Simulation summary

| compound | method | remark | shortest distance to an Cu atom at the transition state of the lowest-barrier hop [Å] | adatom z coordinate at the saddle point of the easiest hop, with the clean surface's topmost atom at z = 0 [Å] | Bader partial charge at the lowest-barrier hop's transition state [e] | absolute value of the Hirshfeld-projected spin moment on the adatom, easiest-hop TS [μ_B] |
|---|---|---|---|---|---|---|
| isolated Cu adatom on Cu(111) with in-surface Al at a concentration of 1/4 ML | r2SCAN+rVV10 | the added element's arrangement is assumed | 2.27 | 1.71 | -0.27 | 0.00 |
| a single Co adatom on two layers of pseudomorphic Cu on Co(0001) | RPBE | the added element's arrangement is assumed | 2.37 | 1.86 | 0.18 | 2.07 |